With DFT (LDA), we obtain for eta-TiNi3(0001) in P6_3/mmc, no. 194 (6.2 Å film) a density of states within about 0.2 eV of the Fermi energy of 1.267 states/eV per atom.
With DFT-PBEsol, we obtain for ZrFe10Si2 in C2/m, no. 12 a density of states within about 0.4 eV of the Fermi energy of 1.003 states/eV per atom, a spin polarization ratio near the Fermi energy of -15.09 % and a largest atomic spin magnetic moment of 2.131 Bohr magnetons.
With DFT (r2SCAN), we obtain for Zr2Ni4AlSb in C2/m, no. 12 a cell volume per atom of 15 Å^3/atom.
With DFT-PBEsol, we obtain for the (100) surface of LaIrSbO in P4/nmm (6.3 Å film) a surface energy of 1.2 J/m².
Calculations on Sr3Au2Pb4 in C2/m, no. 12 with DFT (r2SCAN) yield a cell volume per atom of 31 Å^3/atom.
With HISS, we obtain for Pb3CdSeTe3(010) in Cm, no. 8 (6.6 Å film) an IP of 5.2 eV.
Calculations on LaPt3Al2(110) in Cmcm, no. 63 (12.7 Å film) with rev-vdW-DF2 yield a density of states within about 0.2 eV of the Fermi energy of 0.513 states/eV per atom.
Calculations on Rb2K2OBr2 in I4/mmm, no. 139 with DFT-PBEsol yield a bulk modulus B of 16 GPa.
Calculations on a ruthenium substitutional on indium (site 3 of 4) in In4NP2As in P1, no. 1 (1 in 16) with hybrid DFT (HSE06) (remark: doubtful: it includes the strain energy of another functional's geometry) yield a substitution energy of 2.0 eV.
With DFT (LDA), we obtain for S substituting for Se in AgCu2MnSe4 in I-42m (6.25% S) a density of states within about 0.4 eV of the Fermi energy of 0.526 states/eV per atom, a spin polarization ratio near the Fermi energy of 47.36 %, a net magnetic moment of the simulation cell (spin only) of 8.197 Bohr magnetons and a largest atomic spin magnetic moment of 3.046 Bohr magnetons.
Calculations on MgZnGe3O8 in Cm with SevenNet-l3i5 (machine-learned potential) yield a Voigt–Reuss–Hill shear modulus of 55.33 GPa, a Young's modulus (Voigt–Reuss–Hill average) of 146.6 GPa and a νH of 0.325.
With DFT (r2SCAN), we obtain for Ba2Zn(101) in I4/mcm, no. 140 (8.2 Å film) a density of states within about 0.2 eV of the Fermi energy of 1.399 states/eV per atom.
Calculations on Zr4Ta2C5 in C2/m, no. 12 with HSE03+SOC yield a cell volume per atom of 13 Å^3/atom.
With DFT-PBEsol, we obtain for ScAu8Ga2(010) in P-1, no. 2 (9.8 Å film) a WF of 5.0 eV.
With DFT (r2SCAN), we obtain for a rhenium substitutional on technetium in Ag2TcI6 in R-3, no. 148 (1 in 4) (remark: doubtful: the cells may be in different spin or electronic states, so their differences needn't come from the stated change) a net magnetic moment of the simulation cell (spin only) of 6 Bohr magnetons.
Calculations on a cadmium substitutional on indium in Cu2InAlSe4 in I-42m, no. 121 (1 in 4) with hybrid DFT (HSE06) yield a theoretical largest eigenvalue gap in the neighborhood of the Fermi level of 1.228 eV and a theoretical highest occupied to lowest unoccupied eigenvalue gap of 0.000 eV.
Calculations on V substituting for Y in Y3ScO6 in R-3 (1 in 12) with hybrid DFT (HSE06) yield a unit cell dimension a of 9.360 angstrom, a unit-cell parameter c of 10.86 angstrom, an average distance from the dopant site to its 6 nearest neighbors of 2.122 angstrom and a volumetric strain based on volume per atom of -2.036 %.
Calculations on an arsenic substitutional on titanium in anti-CdI2-type dititanium oxide (1 in 18) with DFT (r2SCAN) yield a density of states within about 0.4 eV of the Fermi energy of 0.461 states/eV per atom.
With DFT (r2SCAN), we obtain for Bi2I5Br in P1, no. 1 (remark: doubtful: it includes the strain energy of another functional's geometry) an enthalpy of mixing ΔH_mix from the R-3 end members BiBr3 and BiI3 of 2.490 meV per atom.
Calculations on the (10-10) surface of Ti3Mo3Al2 in R32 (6.1 Å film) with hybrid DFT (HSE06) yield a theoretical band gap of 0.0 eV.
With PET-OMat-S (machine-learned potential), we obtain for VIrCuGa(110) in F-43m, no. 216 (10.5 Å film) a surface energy of 1.6 J/m².
Calculations on ScPd4Ga2Al(10-10) in R-3m, no. 166 (3.8 Å film) with DFT (r2SCAN) yield a WF of 3.9 eV.
With DFT (r2SCAN), we obtain for V2FePt3(010) in Cmmm, no. 65 (11.3 Å film) (remark: not the ground state; doubtful: the run may have ended in a false, metastable or unconverged electronic or spin state) a density of states within about 0.2 eV of the Fermi energy of 0.864 states/eV per atom and a spin polarization ratio near the Fermi energy of 13.38 %.
Calculations on Ti2MoSi2 in P4/mbm with DFT (r2SCAN) yield a unit cell dimension a of 6.513 angstrom and a unit-cell parameter c of 3.477 angstrom.